DFT results

[r²SCAN] LaSc2Ga2 (space group I4/mmm): bulk modulus B = 66 GPa
[r2SCAN+rVV10] C12H12CdCl2N2 (space group C2/c): bulk modulus B = 15 GPa
[r²SCAN] CrFe3As4 (space group Pm): bulk modulus B = 74 GPa
[r²SCAN] Ga2GeS (space group I-42d): bulk modulus B = 65 GPa